DFT results

Within DFT-r2SCAN, MoGaSb (I4mm) is found to have a ρ0λ along c of 70.43 10⁻¹⁶ Ω m².

CaGa₃Al (I4mm) was studied in SevenNet-0 (machine-learned potential), where its formation energy per atom equals -0.4 eV per atom.

Within DFT-PBEsol, GaAl5PAs5 (P3m1) is found to have a lowest q = 0 optical phonon frequency ν_opt (minus sign if imaginary) of 41.48 cm⁻¹.

Ca2PdAu (Fm-3m) (+1% biaxial strain in the (110) plane, other dimensions held) was studied in DFT-HSE06, where its density of electronic states g(E) within roughly 0.2 eV on either side of the Fermi level equals 0.329 states/eV per atom, its average band velocity magnitude at EF equals 8.736 10⁵ m/s, its total energy per atom referenced to zero strain equals 1.603 meV/atom and its avg. in-plane stress (+ = tension) equals 1.122 GPa.